formula, system, functional, remark, result
bare Mo(110), "reaction [C4H7O]* + Mo(CO)6 → [C4H7O]Mo(CO)5* + CO at a full inhibitor layer of butanal (bound by butanal → C4H7O* + ½ H2; 5.9 per nm²), 1.54 nm² cell, gas at 10 Pa", transition-state theory on optB88-vdW//r²SCAN+rVV10, "not checked against measurements; from a constrained structure, not a true saddle; the final products' energy is unknown; with estimated vibrations", "log10 of the net turnover frequency in s⁻¹ at 150 °C, neglecting competing reactions -42.6; log10 of the net turnover frequency in s⁻¹ at 250 °C, neglecting competing reactions -35.1; log10 of the net turnover frequency in s⁻¹ at 350 °C, neglecting competing reactions -30.0"
amorphous InGaZnO4 (a-InGaZnO4), "O atom (bonded to 2 In, 1 Ga and 1 Zn; 3.43 Å from the defect) at interstitial H (charge -1; as a hydroxyl; nearest metals Zn at 2.4 Å, Ga at 2.7 Å, In at 2.8 Å, In at 2.9 Å and Zn at 3.3 Å)", HSE06 on r²SCAN geometries, "such values missed their lab check; a learned potential made the glass; metals trap two of the electrons, and in HSE06 such forms are almost never as stable as charge +1; includes a lasting rearrangement of the glass", ¹⁷O C_Q 2.38 MHz
c-elemental silicon, "Zn-vacancy complex, in its lowest form at each charge", hybrid DFT (HSE06), the spin is unsure; it may have changed its form; a charge isn't stable at this strain, "formation energy shift for q = -2 at E_F = E_V under -2% in-plane biaxial strain on (001), energetically preferred orientation -627 meV"
NO on am-SiO2 with a surface OH concentration of 4.1×10¹⁴ cm⁻², "coverage 0.69 per nm², intact", r²SCAN+rVV10, "one small patch, and a learned potential made the glass; the surface is metastable, as it has a lower form", "Bader charge on the adsorbate (net, positive for electron loss) 0.02 e; adsorption-induced vacuum level shift 0.02 eV; adsorbate spin magnetic moment from Hirshfeld partitioning (absolute value) 0.96 Bohr magnetons"
"hydroxylated monoclinic HfO2(001), with 7.6 bridging OH per nm²", "reaction O-H* + WF6 → O-WF5* + HF (first ligand exchange), 1.06 nm² cell", HSE06-D3(BJ)//r²SCAN+rVV10, not checked against measurements; other bonds change too, "ΔE_rxn (separated reactants → separated products) -1.76 eV; reaction energy ΔE_r before product desorption, referenced to the separated reactants -0.72 eV"
0.25 ML O(hcp)/Ru(0001)-(2×2), "C atom (bonded to O and Ru, and to 3 Ru of the surface; one of 3 alike) of intact adsorbed tricarbonyl(2,3-dimethylbutadiene)ruthenium, coverage 0.99 per nm²", r²SCAN ΔSCF on r²SCAN+rVV10 geometries, "not checked against measurements; at best metastable, as a reacted form is lower", "C 1s XPS chemical shift vs. C bonded to O and Ru in the free Ru(dmbd)(CO)3 molecule, corrected by adding the bare surface's work function -2.34 eV; initial-state part of the C 1s shift (relative to C bonded to O and Ru in gaseous Ru(dmbd)(CO)3, after adding the adsorbate-free surface's work function) 0.80 eV; final-state (screening) part of the C 1s shift (relative to C bonded to O and Ru in gaseous Ru(dmbd)(CO)3, after adding the adsorbate-free surface's work function) -3.14 eV"
the reaction Ir(C2H4)2Cp(g) + 9 NH3(g) → Ir(s) + 9 HCN(g) + 31/2 H2(g), -, RPBE//rev-vdW-DF2, "this method missed its lab check, putting depositions too far uphill", "electronic reaction energy ΔE_r 17.12 eV; ΔG_rxn (200 °C, each gas at 1 bar) 4.45 eV; ΔG_rxn (300 °C, each gas at 1 bar) 2.53 eV; ΔG_rxn (400 °C, each gas at 1 bar) 0.58 eV"
"β-Si3N4(0001) (6.0 OH/nm², 6.0 NH/nm²) after Cl substitution of 0.7 OH/nm²", "reaction OH(surface) + HCl(g) → Cl(surface) + H2O(g), 1.50 nm² cell", r²SCAN+rVV10, not checked against measurements; the starting surface has a lower form, average ΔE of reaction over the coverage range from zero to the present coverage 0.31 eV